Computed values

| Formula | Symmetry | System | Functional | Remark | Result |
|---|---|---|---|---|---|
| Mn₃Fe₂Co₂ | R3m, no. 160 | biaxially strained by +1% in the (0001) plane | r²SCAN+rVV10 | - | density of electronic states g(E) within roughly 0.2 eV on either side of the Fermi level 1.447 states/eV per atom |
| FeIr₃ | Pm-3m, no. 221 | - | DFT-HSE06 | not the ground state; doubtful | density of electronic states g(E) within roughly 0.2 eV on either side of the Fermi level 0.611 states/eV per atom; average Fermi velocity 6.874 10⁵ m/s; modulus of rigidity (Hill average) 239.1 GPa; polycrystalline Young's modulus (Hill) 587.4 GPa; C11 602.2 GPa; C12 240.0 GPa |
| NiAu₂Cu₅ | Pmmm, no. 47 | - | SG4 | - | density of electronic states g(E) within roughly 0.2 eV on either side of the Fermi level 0.375 states/eV per atom |
| La₂FeHgO₆ | R-3, no. 148 | using the La₂FeZnO₆ cell parameters | DFT-r2SCAN | - | density of electronic states g(E) within roughly 0.2 eV on either side of the Fermi level 0.646 states/eV per atom; spin polarization near EF -55.32 %; maximum local spin moment 2.558 Bohr magnetons |